DFT results

Task: estimate the r2SCAN result for cleavage along a (001) plane doped with Ir at Mo sites in tetragonal molybdenum disilicide in I4/mmm (C11b structure, 2.44 Ir per nm² or 1 per 4 primitive cells of the plane, neutral cell, cut between atomic planes 1.33 Å apart, with Si outermost on both sides).
Answer: cleavage stress σ at an opening of 0.25 Å (unrelaxed) 26.2 GPa, cleavage stress σ at an opening of 0.45 Å (unrelaxed) 32.6 GPa, cleavage stress σ at an opening of 0.56 Å (unrelaxed) 33.2 GPa, cleavage stress σ at an opening of 0.65 Å (unrelaxed) 32.9 GPa, cleavage stress σ at an opening of 0.9 Å (unrelaxed) 28.7 GPa and cleavage stress σ at an opening of 1.4 Å (unrelaxed) 15.0 GPa

Q: What does r2SCAN give for cleavage along a (0001) plane decorated with H interstitials in hexagonal ruthenium in P63/mmc (5.26 H per nm² or 1 per 3 primitive cells of the plane, neutral cell, cut between atomic planes 2.13 Å apart)?
A: The cleavage stress σ at an opening of 2.2 Å (unrelaxed) is 5.53 GPa.